Calculated properties

r²SCAN predicts that Mg13Ni4Sn (space group Immm) has a net magnetic moment μ of 0.00 Bohr magnetons per atom.
r²SCAN gives MnZr2N3 (space group Immm) a shear modulus of elasticity of 141 GPa and an E of 356 GPa.
HSE predicts that CsK(ClO4)2 (space group P4) has a net magnetic moment μ of 0.00 Bohr magnetons per atom.
r²SCAN predicts that CuMn2F6 (space group P2_1/c) has a calculated energy gap of 0.23 eV.
GGA-PBE predicts that Zr3BSb (space group Pm-3m) has a calculated energy gap of 0.00 eV.
GGA-PBEsol gives V2P (space group Pmmn) an average volume per atom of 12.3 Å³ per atom.
HSE predicts that K3Li2Be6F17 (space group R-3) has a calculated energy gap of 8.50 eV.
r²SCAN predicts that AcCo2As2 (space group I4/mmm) has a maximum atomic magnetic moment μ_max of 1.00 Bohr magnetons, a saturation magnetisation μ_0M_s of 0.25 T, a magnitude of the spin polarization at the Fermi level of 14 % and an energy of the lowest non-ferromagnetic order relative to the ferromagnetic state of 2 meV per magnetic atom.